* hexagonal Ge<sub>2</sub>Bi<sub>2</sub>Te<sub>5</sub>: r2SCAN+rVV10 density ρ 7.126 g/cm³, average nearest-neighbor distance ⟨d<sub>NN</sub>⟩ 3.010 Å, a 4.301 Å, c-axis length 17.48 Å, average distance from the Bi site to its 6 nearest neighbors 3.151 Å [experiment: density 7.28 g/cm³ (trigonal, 87 K, from X-ray cell), a = 4.299, c = 17.335 Å (trigonal, XRD)]
* FrKBr<sub>2</sub> (#166): LDA (VWN) harmonic average of the effective mass of holes over crystal directions 1.316 mₑ
* TaAl<sub>4</sub> (#166): PBEsol calculated bandgap 0.00 eV
* CaWO<sub>3</sub> (#167): MS-PBEl (remark: doubtful: it includes the strain energy of another functional's geometry) formation energy -2.15 eV atom⁻¹
* Ca<sub>4</sub>Sc<sub>6</sub>O<sub>13</sub> (#217): MACE-MPA-0 (machine-learned potential) formation energy -3.31 eV atom⁻¹
* C<sub>3</sub>BrN (#11): rVV10 calculated bandgap 3.28 eV
* MgHgPb2As3P (P1), on the lattice of MgHgSn2As3P: PBEsol (remark: without LO-TO splitting) ω<sub>max</sub>(Γ) 368 1/cm
* Ba2N2Cl (C2/c): r²SCAN density of states within about 0.2 eV of the Fermi energy 0.435 states/eV per atom
* Na2BiInTe4 (P2/m): HSE06 calculated bandgap 0.60 eV
* Hf<sub>2</sub>GeS<sub>4</sub>Se<sub>2</sub> (#8), -1% uniaxial deformation along [010]: vdW-DF total energy per atom referenced to zero strain 0.866 meV per atom, uniaxial stress (tension positive) -1.098 GPa
* NaRb<sub>2</sub>TlF<sub>6</sub> (#148): PET-OMAD-S (machine-learned potential) volume per atom 17.2 A^3/atom
* HfTaNi<sub>6</sub> (#187): PET-OMat-S (machine-learned potential) formation energy -0.44 eV atom⁻¹
* Ti<sub>3</sub>Ir<sub>2</sub>NiAl<sub>3</sub> (#189), under biaxial strain of +3% in the (0001) plane: HSE06 calculated bandgap 0.00 eV
* Ti<sub>4</sub>Ni<sub>4</sub>In<sub>2</sub>BiSb (#82), -1.5% (001) biaxial strain, out-of-plane dimension fixed: HSE06 (remark: without LO-TO splitting) ω<sub>max</sub>(Γ) 283 1/cm
* MgNiZn (#74): HSE06 density of states within about 0.2 eV of the Fermi energy 0.304 states/eV per atom
* LaInAl<sub>2</sub>N<sub>4</sub> (#82): LDA calculated direct gap E<sub>g</sub>,dir 1.147 eV
* KCuO (I4/mmm): r²SCAN formation energy -1.09 eV atom⁻¹
* MgNi<sub>2</sub>In (#123): PET-OMat-S (machine-learned potential) (remark: without LO-TO splitting) ω<sub>max</sub>(Γ) 290 1/cm
* CaMgRh<sub>2</sub>Ge<sub>2</sub> (#164): r²SCAN electron-phonon resistivity at 300 K 20.3 uOhm cm
* MgAu<sub>2</sub>F<sub>8</sub> (#12): optB88-vdW lowest zone-center optical phonon frequency (negative if imaginary) 33.97 1/cm
* Cd<sub>6</sub>S<sub>4</sub>SeTe (#156): Stillinger-Weber (force field) (remark: without LO-TO splitting) ω<sub>max</sub>(Γ) 369 1/cm
* Nb<sub>5</sub>TaC<sub>3</sub>N<sub>3</sub> (#156): r²SCAN volume per atom 10.9 A^3/atom
* NaScBi<sub>2</sub>O<sub>6</sub> (#146), +3% (0001) biaxial strain, out-of-plane dimension fixed: r²SCAN (remark: doubtful) orientationally averaged electronic relative permittivity ε<sub>r</sub>,∞ 6.226, static refractive index n(0) averaged over directions 2.495
* TaMo<sub>7</sub> (#139): EAM (force field) lowest zone-center optical phonon frequency (negative if imaginary) 131.9 1/cm
* Ba2ScBiO6 (R-3), +1% biaxial strain in the (0001) plane: r²SCAN lowest zone-center optical phonon frequency (negative if imaginary) 41.44 1/cm
* Hf<sub>3</sub>ZrMo<sub>6</sub>Cr<sub>2</sub> (#160): PBEsol bulk modulus K 207 GPa
* TiMoN2 (Pmmn): r²SCAN volume per atom 9.7 A^3/atom
* Hg3ZnSe2Te2 (R3m): PBEsol0 volume per atom 29.5 A^3/atom
* AgScS<sub>2</sub> (#115): PBEsol θ<sub>D</sub> from elastic constants 180.2 K
* MoRu<sub>5</sub>Al<sub>4</sub> (#123): vdW-DF3-opt2 density of states within about 0.2 eV of the Fermi energy 0.756 states/eV per atom
* EuRhGa (#129): MACE-MPA-0 (machine-learned potential) bulk modulus K 52 GPa
* rutile-type silicon dioxide: LDA (remark: doubtful: it includes the strain energy of another functional's geometry) formation energy -3.16 eV atom⁻¹ [experiment: formation enthalpy -874.4 kJ/mol (stishovite, 298 K)]